NiV in P4/mmm, No. 123 by r2SCAN meta-GGA => net magnetic moment 0.0 μB per atom
CuPt₂Sr₃ in Pnma, No. 62 by r2SCAN meta-GGA => net magnetic moment 0.0 μB per atom
Sc₅Te in P4/mmm, No. 123 by r2SCAN meta-GGA (remark: the magnetic order is undecided) => net magnetic moment 0.1 μB per atom
Ti4NiBi2 in I4/mcm by r2SCAN meta-GGA => net magnetic moment 0.0 μB per atom